{"formula": "BaPt4Ga2", "sg": "P4_2/mnm", "xc": "r2SCAN", "interband ε2 (3 eV)": 13, "interband ε2 (5 eV)": 6.0}
{"formula": "BaZn3", "sg": "P63/mmc", "xc": "r2SCAN", "interband ε2 (0.5 eV)": 38, "interband ε2 (0.75 eV)": 35, "interband ε2 (1 eV)": 31, "interband ε2 (1.25 eV)": 17, "interband ε2 (1.5 eV)": 12, "interband ε2 (2 eV)": 19}
{"formula": "Th2ScB6C3", "sg": "P6/mmm", "xc": "r2SCAN", "interband ε2 (3 eV)": 10, "interband ε2 (5 eV)": 8.3}
{"formula": "SrRhGa4Ge2", "sg": "P4/mmm", "xc": "r2SCAN", "interband ε2 (3 eV)": 17, "interband ε2 (5 eV)": 8.5}
{"formula": "BiNi2Te2", "sg": "R-3m", "xc": "r2SCAN+rVV10", "interband ε2 (0.5 eV)": 81, "interband ε2 (0.75 eV)": 54, "interband ε2 (1 eV)": 38, "interband ε2 (1.25 eV)": 30, "interband ε2 (1.5 eV)": 17, "interband ε2 (2 eV)": 14}
{"formula": "Cr3AlC", "sg": "Pm-3m", "xc": "r2SCAN", "interband ε2 (3 eV)": 15, "interband ε2 (5 eV)": 9.2}
{"formula": "Y3MgZn2", "sg": "P4/mmm", "xc": "r2SCAN", "interband ε2 (3 eV)": 11, "interband ε2 (5 eV)": 4.9}
{"formula": "ZrPt9Zn2", "sg": "P4/mmm", "xc": "r2SCAN", "interband ε2 (3 eV)": 17, "interband ε2 (5 eV)": 8.5}
{"formula": "Zr4GaGe", "sg": "P4/mcc", "xc": "r2SCAN", "interband ε2 (3 eV)": 12, "interband ε2 (5 eV)": 9.2}
{"formula": "MnNiPtZn", "sg": "I-4m2", "xc": "r2SCAN", "interband ε2 (0.5 eV)": 18, "interband ε2 (0.75 eV)": 38, "interband ε2 (1 eV)": 60, "interband ε2 (1.25 eV)": 51, "interband ε2 (1.5 eV)": 40, "interband ε2 (2 eV)": 34}
{"formula": "ErNiGa", "sg": "Pnma", "xc": "r2SCAN", "interband ε2 (3 eV)": 12, "interband ε2 (5 eV)": 7.4}
{"formula": "SrMg3Cu", "sg": "P2_1/m", "xc": "r2SCAN", "interband ε2 (3 eV)": 5.1, "interband ε2 (5 eV)": 1.7}
{"formula": "La5Ni4", "sg": "C2/m", "xc": "r2SCAN", "interband ε2 (0.5 eV)": 100, "interband ε2 (0.75 eV)": 56, "interband ε2 (1 eV)": 41, "interband ε2 (1.25 eV)": 34, "interband ε2 (1.5 eV)": 28, "interband ε2 (2 eV)": 21}
{"formula": "Y8GeSi3Se4", "sg": "R-3m", "xc": "r2SCAN", "interband ε2 (0.5 eV)": 14, "interband ε2 (0.75 eV)": 13, "interband ε2 (1 eV)": 13, "interband ε2 (1.25 eV)": 13, "interband ε2 (1.5 eV)": 13, "interband ε2 (2 eV)": 9.9}
{"formula": "Ag3Au2Ge", "sg": "Imma", "xc": "r2SCAN", "interband ε2 (3 eV)": 9.4, "interband ε2 (5 eV)": 4.6}
{"formula": "CaAu6Sn2", "sg": "P4/mmm", "xc": "r2SCAN", "interband ε2 (0.5 eV)": 37, "interband ε2 (0.75 eV)": 46, "interband ε2 (1 eV)": 47, "interband ε2 (1.25 eV)": 31, "interband ε2 (1.5 eV)": 21, "interband ε2 (2 eV)": 25}